| Compound | Symmetry | System | Method | Remark | Result |
|---|---|---|---|---|---|
| polar orthorhombic HfO2 | Pca2_1, #29 | hafnium-site aluminum next to hafnium-site tantalum (AlHf–TaHf), charge -1, spin 1/2, about C1 symmetry, nucleus: O with 1 Ta at 2.04 Å and 2 Hf at 2.10 to 2.15 Å, 2.04 Å from the atom with the most spin | DD-PBE0 on HSE06 geometries | the electron may be partly the host's own | isotropic part of the ¹⁷O hyperfine tensor 3.63 MHz; electron–nuclear dipolar coupling constant T for ¹⁷O (A∥ = A_iso + 2T) -4.12 MHz; ¹⁷O nuclear quadrupole coupling e²Qq/h 2.66 MHz; ∫(ρ↑ − ρ↓) dV over the atom's Voronoi cell 0.045 electrons |
| α-quartz O2Si | P3_221, #154 | silicon-site phosphorus next to silicon-site tin (PSi–SnSi), total magnetic moment 1 μB for q = 0 and 0 μB for q = -1, metastable configuration at q = 0 | r2SCAN + one-dimensional multiphonon theory with HSE06 coupling | one vibration describes it poorly; other routes probably dominate; such values missed their lab check badly, and real capture can be far faster | direct multiphonon hole capture cross-section at 300 K, charge state -1 1.7e-24 cm² |